{"compound": "one Sb atom on free-standing monolayer 1H-TaS2 with one S vacancy in the upper face", "system": "at the transition state for passing through", "method": "rev-vdW-DF2", "Hirshfeld moment on Sb [μ_B]": 0.00, "total magnetisation [μ_B]": 0}
{"compound": "one Sb atom on defect-free freestanding single-layer 1T-ZrS₂", "system": "where the atom settles on the sheet", "method": "r²SCAN+rVV10", "remark": "the spin state depends on the k-mesh", "Hirshfeld moment on Sb [μ_B]": 0.01, "total magnetisation [μ_B]": 1}
{"compound": "one Sb atom on free-standing graphene with a divacancy rebuilt as three pentagons and three heptagons", "system": "where it lands", "method": "r²SCAN+rVV10", "remark": "the spin state depends on the k-mesh", "Hirshfeld moment on Sb [μ_B]": 1.68, "total magnetisation [μ_B]": 1.99}